We ran DFT-PBEsol on KHP2O6 [R32, No. 155] and found that its electron effective mass is 0.19 m_0.
When Ag3VO4 [C2/c] is calculated with DFT (LDA), the electron effective mass is 1.26 m_0.
When ordered Ge0.2Si0.8C [Cm, No. 8] is calculated with GLLB-SC (remark: doubtful), the electron effective mass is 0.31 m_0.
When Al2Ga3P4As [Cm, No. 8] (uniaxial strain ∥ [001]: +1%) is calculated with DFT (LDA) (remark: doubtful), the electron effective mass is 0.36 m_0.
When potassium tetrafluorogallate [I-4m2, No. 119] is calculated with DFT (r2SCAN), the electron effective mass is 0.67 m_0.
We ran GLLB-SC on spinel CdY2S4 ((001)-plane biaxial strain: +3%, cell clamped out of plane) and found that its electron effective mass is 0.26 m_0.
We ran DFT (r2SCAN) on ordered Hf0.5Ti0.5O2 [R-3m, No. 166] (constrained to the HfZrO4 lattice) and found that its electron effective mass is 1.35 m_0.
When a 2D sheet of Bi5SbTe9 (biaxial in-plane strain ε = -0.5%) is calculated with DFT-PBEsol, the electron effective mass is 0.09 m_0.
When Ti2ZrBa3O9 [Pmm2, No. 25] (biaxial ε_∥ = +2.4%, (001) plane) is calculated with DFT (r2SCAN), the electron effective mass is 0.86 m_0.
When tetragonal tungstic oxide [P4/nmm, No. 129] is calculated with r2SCAN+rVV10 (remark: doubtful), the electron effective mass is 0.25 m_0. Experimentally, WO3 (P21/c) has an electron mass of 0.9 m_e (298 K, approximate value).
When CuCoOSe [R3m] is calculated with DFT-PBE, the electron effective mass is 0.51 m_0.
We ran DFT-PBEsol on Al3InAsSb3 [Cm, No. 8] and found that its electron effective mass is 0.08 m_0.
When cubic perovskite CsCaBr3 [Pm-3m] is calculated with DFT (r2SCAN), the electron effective mass is 0.35 m_0.
When AlInCu2O4 [P-3m1, No. 164] (biaxial ε_∥ = -0.8%, (0001) plane) is calculated with DFT-PBE, the electron effective mass is 0.53 m_0.
We ran DFT-PBEsol on MgSrS2 [R-3m, No. 166] and found that its electron effective mass is 0.42 m_0.
We ran rev-vdW-DF2 on PbMgO2 [P4mm, No. 99] and found that its electron effective mass is 0.57 m_0.
We ran BLYP on cubic K2SiF6 [Fm-3m] (+0.8% uniaxial strain along [001]) and found that its electron effective mass is 0.55 m_0.
When SnGeSi4O12 [C2, No. 5] is calculated with revPBE+D3, the electron effective mass is 0.70 m_0.
We ran DFT-PBE on Zr2SrCaO6 [Cmmm, No. 65] and found that its electron effective mass is 0.55 m_0.
We ran DFT-PBEsol on In3AlO6 [R3] and found that its electron effective mass is 0.20 m_0.
When ZnSnO2 [P4mm] is calculated with r2SCAN+D3(BJ), the electron effective mass is 0.53 m_0.
When ordered Sn0.5Si0.5O2 [Pmn21, No. 31] is calculated with PBE+D3, the electron effective mass is 0.28 m_0.
We ran optB88-vdW on digallium pentatelluride [I4/m, No. 87] and found that its electron effective mass is 0.16 m_0.
When wurtzite boron nitride (uniaxial strain ∥ [1-100]: -2.4%) is calculated with DFT-PBEsol, the electron effective mass is 0.41 m_0.